Calculated properties

Formula, Case, Functional, Remark, ⁶⁷Zn NMR quadrupolar coupling parameter C_Q [MHz], EFG tensor asymmetry
a-GaZnO (Ga:Zn = 1:2), "Zn atom (neighbours O at 1.92, 1.99, 2.06 and 2.27 Å; nearest metal Ga at 2.84 Å; 2.79 Å from the defect) at interstitial H (charge +1; as a hydroxyl; nearest metals Zn at 2.3 Å, Zn at 2.5 Å, Ga at 2.6 Å, Zn at 2.8 Å and Ga at 2.9 Å)", r²SCAN, such values missed their lab check; a learned potential made the glass; includes a lasting rearrangement of the glass, 32.5, 0.80